Formula	Symmetry	System	Method	Remark	Result
monoclinic HfO2	P21/c	Zr_{Hf}–N_{i} complex, charge +3, C1 symmetry, local vibrational mode: the highest of 2	r2SCAN meta-GGA	the structure may be metastable in r2SCAN	fraction of the mode's kinetic energy localized on the defect's N atom 0.72; modal KE fraction (O neighbour, 1.39 Å from defect N) 0.13; modal KE fraction (O neighbour, 1.44 Å from defect N) 0.08; modal KE fraction (O neighbour, 1.43 Å from defect N) 0.07
V_O near the a-Al2O3/bixbyite-In2O3(001) interface	-	1.9 Å into the amorphous Al2O3 from interface 2, total charge +1, reaction: H in the O vacancy → the vacancy + H on a nearby anion	HISS	one path at one site in one model; not checked against measurements	activation barrier in the forward direction 2.57 eV